Computed values

- tetragonal AuIn$_{4}$Zr$_{5}$ (P4/mmm, No. 123): r²SCAN imaginary dielectric function ε$_{2}$ (interband only) at 0.5 eV 60, imaginary dielectric function ε$_{2}$ (interband only) at 0.75 eV 43, imaginary dielectric function ε$_{2}$ (interband only) at 1 eV 32, imaginary dielectric function ε$_{2}$ (interband only) at 1.25 eV 21, imaginary dielectric function ε$_{2}$ (interband only) at 1.5 eV 16, imaginary dielectric function ε$_{2}$ (interband only) at 2 eV 16
- tetragonal Ir$_{3}$NiSb$_{4}$Sr$_{2}$ (P-4m2, No. 115): r²SCAN imaginary dielectric function ε$_{2}$ (interband only) at 0.5 eV 52, imaginary dielectric function ε$_{2}$ (interband only) at 0.75 eV 48, imaginary dielectric function ε$_{2}$ (interband only) at 1 eV 33, imaginary dielectric function ε$_{2}$ (interband only) at 1.25 eV 24, imaginary dielectric function ε$_{2}$ (interband only) at 1.5 eV 17, imaginary dielectric function ε$_{2}$ (interband only) at 2 eV 9.4
- monoclinic GeIr$_{2}$La$_{2}$ (C2/c, No. 15): r²SCAN imaginary dielectric function ε$_{2}$ (interband only) at 0.5 eV 55, imaginary dielectric function ε$_{2}$ (interband only) at 0.75 eV 38, imaginary dielectric function ε$_{2}$ (interband only) at 1 eV 33, imaginary dielectric function ε$_{2}$ (interband only) at 1.25 eV 27, imaginary dielectric function ε$_{2}$ (interband only) at 1.5 eV 23, imaginary dielectric function ε$_{2}$ (interband only) at 2 eV 18
- orthorhombic Ag$_{2}$Ga$_{10}$Sn (Fmmm, No. 69): r²SCAN imaginary dielectric function ε$_{2}$ (interband only) at 0.5 eV 226, imaginary dielectric function ε$_{2}$ (interband only) at 0.75 eV 147, imaginary dielectric function ε$_{2}$ (interband only) at 1 eV 112, imaginary dielectric function ε$_{2}$ (interband only) at 1.25 eV 74, imaginary dielectric function ε$_{2}$ (interband only) at 1.5 eV 45, imaginary dielectric function ε$_{2}$ (interband only) at 2 eV 24
- tetragonal AgAl$_{4}$Sc$_{5}$ (P4/mmm, No. 123): r²SCAN imaginary dielectric function ε$_{2}$ (interband only) at 0.5 eV 39, imaginary dielectric function ε$_{2}$ (interband only) at 0.75 eV 30, imaginary dielectric function ε$_{2}$ (interband only) at 1 eV 27, imaginary dielectric function ε$_{2}$ (interband only) at 1.25 eV 26, imaginary dielectric function ε$_{2}$ (interband only) at 1.5 eV 31, imaginary dielectric function ε$_{2}$ (interband only) at 2 eV 25
- CaCe3P4 (Cmmm): r²SCAN imaginary dielectric function ε$_{2}$ (interband only) at 0.5 eV 2.9, imaginary dielectric function ε$_{2}$ (interband only) at 0.75 eV 2.6, imaginary dielectric function ε$_{2}$ (interband only) at 1 eV 6.2, imaginary dielectric function ε$_{2}$ (interband only) at 1.25 eV 8.0, imaginary dielectric function ε$_{2}$ (interband only) at 1.5 eV 8.3, imaginary dielectric function ε$_{2}$ (interband only) at 2 eV 13
- ScRhAuZn (F-43m): r²SCAN imaginary dielectric function ε$_{2}$ (interband only) at 3 eV 12, imaginary dielectric function ε$_{2}$ (interband only) at 5 eV 7.6
- orthorhombic Nb$_{2}$PTi (Cmcm, No. 63): r²SCAN imaginary dielectric function ε$_{2}$ (interband only) at 0.5 eV 41, imaginary dielectric function ε$_{2}$ (interband only) at 0.75 eV 44, imaginary dielectric function ε$_{2}$ (interband only) at 1 eV 37, imaginary dielectric function ε$_{2}$ (interband only) at 1.25 eV 34, imaginary dielectric function ε$_{2}$ (interband only) at 1.5 eV 32, imaginary dielectric function ε$_{2}$ (interband only) at 2 eV 25
- orthorhombic AgBa$_{2}$Sb$_{3}$ (Fmmm, No. 69): r2SCAN+rVV10 imaginary dielectric function ε$_{2}$ (interband only) at 0.5 eV 13, imaginary dielectric function ε$_{2}$ (interband only) at 0.75 eV 15, imaginary dielectric function ε$_{2}$ (interband only) at 1 eV 12, imaginary dielectric function ε$_{2}$ (interband only) at 1.25 eV 11, imaginary dielectric function ε$_{2}$ (interband only) at 1.5 eV 11, imaginary dielectric function ε$_{2}$ (interband only) at 2 eV 13
- tetragonal BeRh$_{4}$Si$_{2}$ (P4/mmm, No. 123): r²SCAN imaginary dielectric function ε$_{2}$ (interband only) at 0.5 eV 20, imaginary dielectric function ε$_{2}$ (interband only) at 0.75 eV 14, imaginary dielectric function ε$_{2}$ (interband only) at 1 eV 15, imaginary dielectric function ε$_{2}$ (interband only) at 1.25 eV 14, imaginary dielectric function ε$_{2}$ (interband only) at 1.5 eV 13, imaginary dielectric function ε$_{2}$ (interband only) at 2 eV 14
- tetragonal Al$_{16}$Hf$_{4}$Ni$_{3}$ (P4/mmm, No. 123): r²SCAN imaginary dielectric function ε$_{2}$ (interband only) at 0.5 eV 94, imaginary dielectric function ε$_{2}$ (interband only) at 0.75 eV 56, imaginary dielectric function ε$_{2}$ (interband only) at 1 eV 36, imaginary dielectric function ε$_{2}$ (interband only) at 1.25 eV 31, imaginary dielectric function ε$_{2}$ (interband only) at 1.5 eV 27, imaginary dielectric function ε$_{2}$ (interband only) at 2 eV 21
- tetragonal NiY$_{4}$Zn$_{3}$ (P4/mmm, No. 123): r²SCAN imaginary dielectric function ε$_{2}$ (interband only) at 0.5 eV 56, imaginary dielectric function ε$_{2}$ (interband only) at 0.75 eV 35, imaginary dielectric function ε$_{2}$ (interband only) at 1 eV 27, imaginary dielectric function ε$_{2}$ (interband only) at 1.25 eV 13, imaginary dielectric function ε$_{2}$ (interband only) at 1.5 eV 12, imaginary dielectric function ε$_{2}$ (interband only) at 2 eV 13
- BiFeSbO6 (P312): r2SCAN+U imaginary dielectric function ε$_{2}$ (interband only) at 0.5 eV 7.6, imaginary dielectric function ε$_{2}$ (interband only) at 0.75 eV 9.1, imaginary dielectric function ε$_{2}$ (interband only) at 1 eV 9.3, imaginary dielectric function ε$_{2}$ (interband only) at 1.25 eV 3.9, imaginary dielectric function ε$_{2}$ (interband only) at 1.5 eV 2.5, imaginary dielectric function ε$_{2}$ (interband only) at 2 eV 1.4
- orthorhombic AuO$_{2}$Sr (Pmma, No. 51): r²SCAN imaginary dielectric function ε$_{2}$ (interband only) at 3 eV 4.0, imaginary dielectric function ε$_{2}$ (interband only) at 5 eV 3.0
- cubic AuCuMnZn (F-43m, No. 216): r²SCAN imaginary dielectric function ε$_{2}$ (interband only) at 3 eV 7.6, imaginary dielectric function ε$_{2}$ (interband only) at 5 eV 7.0
- trigonal Al$_{12}$Cu$_{7}$Sr$_{2}$ (P-3, No. 147): r²SCAN imaginary dielectric function ε$_{2}$ (interband only) at 0.5 eV 113, imaginary dielectric function ε$_{2}$ (interband only) at 0.75 eV 66, imaginary dielectric function ε$_{2}$ (interband only) at 1 eV 48, imaginary dielectric function ε$_{2}$ (interband only) at 1.25 eV 37, imaginary dielectric function ε$_{2}$ (interband only) at 1.5 eV 29, imaginary dielectric function ε$_{2}$ (interband only) at 2 eV 27
- tetragonal FePdPt$_{2}$ (P4/mmm, No. 123): r²SCAN imaginary dielectric function ε$_{2}$ (interband only) at 0.5 eV 54, imaginary dielectric function ε$_{2}$ (interband only) at 0.75 eV 39, imaginary dielectric function ε$_{2}$ (interband only) at 1 eV 47, imaginary dielectric function ε$_{2}$ (interband only) at 1.25 eV 37, imaginary dielectric function ε$_{2}$ (interband only) at 1.5 eV 33, imaginary dielectric function ε$_{2}$ (interband only) at 2 eV 24
- monoclinic Ni$_{3}$Sn$_{2}$Sr (C2/m, No. 12): r²SCAN imaginary dielectric function ε$_{2}$ (interband only) at 3 eV 7.9, imaginary dielectric function ε$_{2}$ (interband only) at 5 eV 7.0
- orthorhombic Ga$_{2}$MnSc (Cmcm, No. 63): r²SCAN imaginary dielectric function ε$_{2}$ (interband only) at 3 eV 13, imaginary dielectric function ε$_{2}$ (interband only) at 5 eV 10
- rhombohedral AgNiTe$_{2}$ (R-3m, No. 166): r²SCAN imaginary dielectric function ε$_{2}$ (interband only) at 0.5 eV 56, imaginary dielectric function ε$_{2}$ (interband only) at 0.75 eV 50, imaginary dielectric function ε$_{2}$ (interband only) at 1 eV 30, imaginary dielectric function ε$_{2}$ (interband only) at 1.25 eV 20, imaginary dielectric function ε$_{2}$ (interband only) at 1.5 eV 15, imaginary dielectric function ε$_{2}$ (interband only) at 2 eV 11
- orthorhombic GaSiZr (Cmcm, No. 63): r²SCAN imaginary dielectric function ε$_{2}$ (interband only) at 0.5 eV 45, imaginary dielectric function ε$_{2}$ (interband only) at 0.75 eV 25, imaginary dielectric function ε$_{2}$ (interband only) at 1 eV 22, imaginary dielectric function ε$_{2}$ (interband only) at 1.25 eV 17, imaginary dielectric function ε$_{2}$ (interband only) at 1.5 eV 17, imaginary dielectric function ε$_{2}$ (interband only) at 2 eV 18
- trigonal CIn$_{2}$NNb$_{4}$ (P-3m1, No. 164): r²SCAN imaginary dielectric function ε$_{2}$ (interband only) at 0.5 eV 72, imaginary dielectric function ε$_{2}$ (interband only) at 0.75 eV 41, imaginary dielectric function ε$_{2}$ (interband only) at 1 eV 29, imaginary dielectric function ε$_{2}$ (interband only) at 1.25 eV 23, imaginary dielectric function ε$_{2}$ (interband only) at 1.5 eV 18, imaginary dielectric function ε$_{2}$ (interband only) at 2 eV 18
- tetragonal IrNi$_{2}$Pd (P4/mmm, No. 123): r²SCAN imaginary dielectric function ε$_{2}$ (interband only) at 0.5 eV 220, imaginary dielectric function ε$_{2}$ (interband only) at 0.75 eV 143, imaginary dielectric function ε$_{2}$ (interband only) at 1 eV 94, imaginary dielectric function ε$_{2}$ (interband only) at 1.25 eV 63, imaginary dielectric function ε$_{2}$ (interband only) at 1.5 eV 46, imaginary dielectric function ε$_{2}$ (interband only) at 2 eV 27
- tetragonal GaIn$_{2}$Te$_{4}$ (I-42m, No. 121): r2SCAN+rVV10 imaginary dielectric function ε$_{2}$ (interband only) at 0.5 eV 0.51, imaginary dielectric function ε$_{2}$ (interband only) at 0.75 eV 2.1, imaginary dielectric function ε$_{2}$ (interband only) at 1 eV 2.2, imaginary dielectric function ε$_{2}$ (interband only) at 1.25 eV 1.0, imaginary dielectric function ε$_{2}$ (interband only) at 1.5 eV 0.79, imaginary dielectric function ε$_{2}$ (interband only) at 2 eV 3.7
- orthorhombic Pt$_{11}$W$_{3}$ (Amm2, No. 38): r²SCAN imaginary dielectric function ε$_{2}$ (interband only) at 0.5 eV 94, imaginary dielectric function ε$_{2}$ (interband only) at 0.75 eV 58, imaginary dielectric function ε$_{2}$ (interband only) at 1 eV 48, imaginary dielectric function ε$_{2}$ (interband only) at 1.25 eV 42, imaginary dielectric function ε$_{2}$ (interband only) at 1.5 eV 41, imaginary dielectric function ε$_{2}$ (interband only) at 2 eV 38
- orthorhombic HfNb$_{5}$ (Cmmm, No. 65): r²SCAN imaginary dielectric function ε$_{2}$ (interband only) at 3 eV 17, imaginary dielectric function ε$_{2}$ (interband only) at 5 eV 16
- monoclinic Rh$_{2}$Y$_{2}$Zn$_{3}$ (C2/m, No. 12): r²SCAN imaginary dielectric function ε$_{2}$ (interband only) at 0.5 eV 61, imaginary dielectric function ε$_{2}$ (interband only) at 0.75 eV 51, imaginary dielectric function ε$_{2}$ (interband only) at 1 eV 38, imaginary dielectric function ε$_{2}$ (interband only) at 1.25 eV 33, imaginary dielectric function ε$_{2}$ (interband only) at 1.5 eV 25, imaginary dielectric function ε$_{2}$ (interband only) at 2 eV 15
- tetragonal Al$_{4}$CuPd$_{5}$ (P4/mmm, No. 123): r²SCAN imaginary dielectric function ε$_{2}$ (interband only) at 3 eV 5.8, imaginary dielectric function ε$_{2}$ (interband only) at 5 eV 4.9
- tetragonal GaGe$_{4}$La$_{2}$Rh$_{3}$ (P-4m2, No. 115): r²SCAN imaginary dielectric function ε$_{2}$ (interband only) at 3 eV 11, imaginary dielectric function ε$_{2}$ (interband only) at 5 eV 8.3
- orthorhombic Nb$_{5}$Zn (Cmmm, No. 65): r²SCAN imaginary dielectric function ε$_{2}$ (interband only) at 3 eV 19, imaginary dielectric function ε$_{2}$ (interband only) at 5 eV 13
- rhombohedral GeRh$_{4}$Zn$_{3}$ (R-3m, No. 166): r²SCAN imaginary dielectric function ε$_{2}$ (interband only) at 3 eV 12, imaginary dielectric function ε$_{2}$ (interband only) at 5 eV 4.5
- orthorhombic Ge$_{8}$IrY$_{4}$ (Pmm2, No. 25): r²SCAN imaginary dielectric function ε$_{2}$ (interband only) at 0.5 eV 81, imaginary dielectric function ε$_{2}$ (interband only) at 0.75 eV 53, imaginary dielectric function ε$_{2}$ (interband only) at 1 eV 34, imaginary dielectric function ε$_{2}$ (interband only) at 1.25 eV 23, imaginary dielectric function ε$_{2}$ (interband only) at 1.5 eV 17, imaginary dielectric function ε$_{2}$ (interband only) at 2 eV 14